Formula & Symmetry & System & Method & Remark & Magnetization M [Bohr magnetons per atom] \\
\hline
RuCoGa2(110) slab & Fm-3m, #225 & thickness t = 4.1 Å & HSE12s & - & 0.70 \\
FePt2Au(110) slab & P4/mmm, #123 & thickness t = 3.9 Å & v2-sregTM & - & 1.03 \\
Ru2IrCo(11-20) slab & P-6m2, #187 & thickness t = 4.0 Å & hybrid DFT (HSE06) & - & 1.28 \\
FeRh2Ge & I4/mmm & (100) surface, 4.0 Å film & DFT (PBEsol) & - & 0.98 \\
MnFeAu4Zn2 & P4/mmm, #123 & - & MS2 & - & 0.88 \\
NpOS(100) slab & P4/nmm, #129 & thickness t = 9.4 Å & DFT (PBEsol) & - & 1.00 \\
LiBa2RuO6(110) slab & Fm-3m, #225 & thickness t = 11.3 Å & HISS & - & 0.10 \\
MnFe3Co & Imm2, #44 & - & HISS & - & 2.79 \\
FeCuO(110) slab & P4/nmm, #129 & thickness t = 8.0 Å & DFT (r2SCAN) & not the ground state & 1.28 \\
BaSr2RhO5(100) slab & Immm, #71 & thickness t = 7.6 Å & DFT (r2SCAN) & - & 0.11 \\
BaMnPtO6(11-20) slab & P312, #149 & thickness t = 7.7 Å & DFT (PBEsol) & - & 0.11 \\
Mn2TiS4 & Cm & - & DFT (PBEsol) & - & 0.35 \\
Cr2Hf2C3(001) slab & C2/m, #12 & thickness t = 9.7 Å & DFT (r2SCAN) & doubtful & 0.26 \\
VCr2Mn(110) slab & F-43m, #216 & thickness t = 8.0 Å & DFT (r2SCAN) & doubtful: the run may have ended in a false, metastable or unconverged electronic or spin state & 1.11 \\
KFeAgF6(100) slab & C2, #5 & thickness t = 11.8 Å & HSE12 & - & 0.44 \\
RuFeIr4 & Pmmm, #47 & - & DFT (r2SCAN) & - & 0.44 \\
UHg2(10-11) slab & P6/mmm, #191 & thickness t = 9.8 Å & rVV10 & - & 0.57 \\
FePd3Cu(001) slab & Cmcm, #63 & thickness t = 3.9 Å & GAM & - & 0.87 \\
EuNiGe3(100) slab & I4mm, #107 & thickness t = 8.6 Å & hybrid DFT (HSE06) & - & 1.39 \\
SmCu2Sn2 & P4/nmm, #129 & - & hybrid DFT (HSE06) & - & 1.21 \\
SmNi2Sb2 & P4/nmm, #129 & - & PBEsol+U+SOC & not the ground state & 1.19 \\
Hf3TaFe4(110) slab & P4/mmm, #123 & thickness t = 6.5 Å & DFT (r2SCAN) & - & 0.51 \\
Ti2IrCo2NiAl2 & P-4m2, #115 & - & N12 & - & 0.10 \\
Cr2Al3(001) slab & P4132, #213 & thickness t = 8.1 Å & DFT (PBEsol) & doubtful: the cells may be in different spin or electronic states, so their differences needn't come from the stated change & 0.08 \\
CmCl3 & P63/m & (10-10) surface, 12.7 Å film & BEEF-vdW & - & 1.75 \\
Ni2AuCu & I-4m2, #119 & - & DFT (PBEsol) & - & 0.16 \\
Hf2NbMn3 & P4/mmm, #123 & - & revTPSS & - & 0.24 \\
CoPtNi2Si5(11-20) slab & P3m1, #156 & thickness t = 3.7 Å & DFT (r2SCAN) & - & 0.19 \\
Hf2VS4Se2 & C2/m & - & r2SCAN+D3(BJ) & - & 0.11 \\
NiCo3Al2 & P4/mmm, #123 & - & HSE12s & doubtful: the cell isn't fully relaxed & 1.07 \\
PdNiF2(11-20) slab & R-3m, #166 & thickness t = 7.1 Å & BLYP & - & 0.36 \\
Nd2CN2O2 & P-3m1, #164 & - & mTASK & - & 0.86 \\